MoI* → Mo* + I* on O-precovered Mo(110) (8.0 O/nm²), slab cell with a surface area of 1.12 nm² by r²SCAN+rVV10//rev-vdW-DF2 (remark: the same calculation in rev-vdW-DF2 missed its lab check on clean surfaces' barriers; the layer rearranges into a higher form than its reference, and a lower one may exist; the barrier may be too high, as the path starts above the reactants' lowest state) -> energy barrier for the surface reaction from the adsorbed initial state 1.05 eV, reverse activation barrier from the separately adsorbed products 0.73 eV
surface dissociation step AlClI₃* + * → AlClI₂* + I* on Al/Sc-terminated Al₃Sc(111) by RPBE//rev-vdW-DF2 (remark: further bonds break past the saddle) -> energy barrier for the surface reaction from the adsorbed initial state 0.28 eV
the reaction CH2C(O)CHC(CH2)O* → CH2C(CH)O* + CH2CO* on Ru(10-15) by r²SCAN+rVV10//rev-vdW-DF2 (remark: the same calculation in rev-vdW-DF2 missed its lab check) -> energy barrier for the surface reaction from the adsorbed initial state 1.10 eV
the reaction Ti(NH)F2* → TiNF2* + H* on N/Ti-terminated TiN(100) by r²SCAN+rVV10//rev-vdW-DF2 (remark: the same calculation in rev-vdW-DF2 missed its lab check) -> energy barrier for the surface reaction from the adsorbed initial state 1.16 eV
MoSi₂(110) surface step SiH₃(a) → SiH₂(a) + H(a) (tetragonal phase, Mo/Si-terminated) by rev-vdW-DF2 (remark: this method missed its lab check) -> energy barrier for the surface reaction from the adsorbed initial state 0.22 eV
the reaction cyclo[C(CH2CH3)(O)CHCCHCH]* → cyclo[C(CH2CH3)(O)CCCHCH]* + H* on Rh(211) by optB88-vdW//rev-vdW-DF2 (remark: the same calculation in rev-vdW-DF2 missed its lab check) -> energy barrier for the surface reaction from the adsorbed initial state 0.61 eV
dissociation of adsorbed CF₃C(O)O into adsorbed CF₃CO and O on Ir(111) by optB88-vdW//rev-vdW-DF2 (remark: the same calculation in rev-vdW-DF2 missed its lab check) -> energy barrier for the surface reaction from the adsorbed initial state 1.22 eV
elementary step CH₃C* + * → CH₂C* + H* on C54-TiSi₂(111) with Si termination by optB88-vdW//rev-vdW-DF2 (remark: the same calculation in rev-vdW-DF2 missed its lab check) -> energy barrier for the surface reaction from the adsorbed initial state 0.65 eV
the reaction Co(iPr-dad)2* → Co(CH3CH(CH3)NCHCNCH(CH3)CH3)(iPr-dad)* + H* on Co/Si-terminated CoSi(100), iPr-dad: 1,4-diisopropyl-1,4-diazabutadiene by rev-vdW-DF2 (remark: this method missed its lab check; an adsorbed state has a lower form, perhaps behind a barrier) -> energy barrier for the surface reaction from the adsorbed initial state 0.82 eV
reaction Al(N(CH3)2)(EtCp)* → Al(EtCp)* + N(CH3)2* on Al/Ir-terminated IrAl(110) by optB88-vdW//rev-vdW-DF2 (remark: the same calculation in rev-vdW-DF2 missed its lab check; the barrier may be far too high, as the path may not begin at the reactant's lowest pose) -> energy barrier for the surface reaction from the adsorbed initial state 0.81 eV
reaction Al(C2H5)(hfac)* → Al(hfac)* + C2H5* on Al-terminated θ-CuAl2(001), hfac: hexafluoroacetylacetonate by RPBE//rev-vdW-DF2 -> energy barrier for the surface reaction from the adsorbed initial state 1.10 eV
surface dissociation step CH₂CHCCH* + * → CH₂CHCC* + H* on Al/Rh-terminated RhAl(110) by RPBE//rev-vdW-DF2 -> energy barrier for the surface reaction from the adsorbed initial state 0.98 eV, E_TS relative to the gas-phase reactant -0.21 eV
reaction Ni(CH3CH(CH2)NC(CH3)NCH(CH3)CH3)(iPr-amd)* → Ni(iPr-amd)* + CH3CH(CH2)NC(CH3)NCH(CH3)CH3* on Al/Ni-terminated NiAl(110), iPr-amd: N,N'-diisopropylacetamidinate by r²SCAN+rVV10//rev-vdW-DF2 (remark: the same calculation in rev-vdW-DF2 missed its lab check) -> energy barrier for the surface reaction from the adsorbed initial state 0.26 eV
reaction Ta(N(CH3)2)(NH)* → Ta(HN(CH3)2)N* on N-terminated ε-TaN(10-11) by r²SCAN+rVV10//rev-vdW-DF2 (remark: the same calculation in rev-vdW-DF2 missed its lab check) -> energy barrier for the surface reaction from the adsorbed initial state 1.77 eV
the reaction Ni(PF3)4* → Ni(PF3)3* + PF3* on Ni/Si-terminated NiSi(111) by rev-vdW-DF2 (remark: this method missed its lab check) -> energy barrier for the surface reaction from the adsorbed initial state 0.93 eV, E_TS relative to the gas-phase reactant 0.40 eV
CH₃CH₂C* → CH₃CHC* + H* on the Si-terminated TaSi₂(101̄2) surface by r²SCAN+rVV10//rev-vdW-DF2 (remark: the same calculation in rev-vdW-DF2 missed its lab check) -> energy barrier for the surface reaction from the adsorbed initial state 0.81 eV
reaction SiC* → C* + Si* on Ru/Si-terminated CsCl-type RuSi(110) by optB88-vdW//rev-vdW-DF2 (remark: the same calculation in rev-vdW-DF2 missed its lab check) -> energy barrier for the surface reaction from the adsorbed initial state 0.67 eV
SiI₂N(CH₃)₂* → SiIN(CH₃)₂* + I* on the Si-terminated Mo₃Si(110) surface by rev-vdW-DF2 (remark: this method missed its lab check; the saddle has no imaginary mode on a rigid slab) -> energy barrier for the surface reaction from the adsorbed initial state 0.14 eV
scission of surface-bound CH₃CCHC(CH₃)O into surface-bound CH₃C(CH)O and CH₃C on the Al/Co termination of CoAl(110) by rev-vdW-DF2 (remark: this method missed its lab check) -> energy barrier for the surface reaction from the adsorbed initial state 0.47 eV
SiCl₂F₂* → SiClF₂* + Cl* on the Si-terminated NbSi₂(101̄2) surface by rev-vdW-DF2 (remark: this method missed its lab check) -> energy barrier for the surface reaction from the adsorbed initial state 0.41 eV, E_TS relative to the gas-phase reactant 0.08 eV
surface reaction CH₃NC* → CH₂NC* + H* on the Ni-terminated δ-Ni₂Si(100) surface (axes b < a < c) by r²SCAN+rVV10//rev-vdW-DF2 (remark: the same calculation in rev-vdW-DF2 missed its lab check) -> energy barrier for the surface reaction from the adsorbed initial state 1.02 eV
the reaction HCl* → Cl* + H* on Si-terminated TiSi(210) (axes b < c < a) by RPBE//rev-vdW-DF2 (remark: the saddle is mainly another motion than the bond's breaking) -> energy barrier for the surface reaction from the adsorbed initial state 0.00 eV, E_TS relative to the gas-phase reactant -0.07 eV
CH₃CH₂CH_ad → CH₃CH₂C_ad + H_ad on Al-terminated γ-TiAl (110) by optB88-vdW//rev-vdW-DF2 (remark: the same calculation in rev-vdW-DF2 missed its lab check) -> energy barrier for the surface reaction from the adsorbed initial state 0.45 eV
decomposition of surface-bound CF into carbon and F adatoms on Cu(111) by RPBE//rev-vdW-DF2 -> energy barrier for the surface reaction from the adsorbed initial state 1.86 eV